formula  space group  theory  remark  mixing energy relative to Sr₂TeBr₂ and Sr₂TeCl₂ in the P-3m1 structure [meV per atom]
monoclinic Sr₄Te₂BrCl₃  Cm, monoclinic  DFT (LDA)  doubtful: it includes the strain energy of another functional's geometry  4.893